orthorhombic Sc$_{4}$Se$_{3}$Sn [No. 65], -2.25% biaxial (010) strain at constant perpendicular cell length | rMS-RPBEl | calculated energy band gap: 0.00 eV
tetragonal CuGaPd$_{2}$ [No. 123] | HSE06 | calculated energy band gap: 0.00 eV
orthorhombic B$_{2}$CrV [No. 38], +2.25% biaxial (001) strain at constant perpendicular cell length | SCAN+rVV10 | calculated energy band gap: 0.00 eV
orthorhombic GeMoSi$_{2}$Ti$_{4}$ [No. 65] | HISS | calculated energy band gap: 0.00 eV
inverse perovskite AlNTi$_{3}$, +1.2% uniaxial strain parallel to [001] | r2SCAN-L | calculated energy band gap: 0.00 eV
LaPdAuSn2 [P4/nmm], +1.5% uniaxial strain along [110] | optB86b-vdW | calculated energy band gap: 0.00 eV
monoclinic Se$_{3}$Ta$_{2}$ [No. 11], (001)-plane biaxial strain: +3% | WC | calculated energy band gap: 0.00 eV
rhombohedral O$_{12}$Pb$_{2}$W$_{2}$Y$_{2}$Zn [No. 148] | r2SCAN | calculated energy band gap: 2.89 eV